Zn_3 cluster on the clean Ti-terminated TiN(111) surface (lowest form found, unreacted with the surface) was studied in PBEsol (remark: the same calculation in r2SCAN+rVV10 missed its lab check; the program warned about an electronic state; the slab's magnetism may be an artefact), where its E_(N−1) + E1 − EN (adsorbed clusters and isolated adatom) equals 0.22 eV. Within rev-vdW-DF2, SiClI₃(a) → SiClI₂(a) + I(a) on CoSi(100)-Co/Si (remark: this method missed its lab check) is found to have an energy of the activated complex relative to the reactant in the gas phase of -2.88 eV. Within B2GP-PLYP-D3(BJ)//ωB97X-D3(BJ), the gas-phase dissociative electron attachment e⁻ + RuEt(CO) → Ru(CO)⁻ + C2H5 (remark: not checked against measurements; spin-contaminated) is found to have a thermochemical threshold at 0 K of 1.44 eV. The reaction Hthd → thd* + H* (by O-H scission, opening one of the surface's Si-O bonds; Hthd = 2,2,6,6-tetramethyl-3,5-heptanedione (enol)) on methylated amorphous SiO2 (a model of SiOCH), with 2.8 Si-CH3 and 1.4 OH per nm² (1.45 nm² cell) was studied in HSE06-D3(BJ)//r2SCAN+rVV10 (remark: r2SCAN+rVV10 missed its lab check on barriers; one patch of a glass that a learned potential made; the slab may have a lower form), where its activation energy Ea referenced to the adsorbed state equals 1.68 eV and its ETS relative to the separated reactants equals 0.52 eV.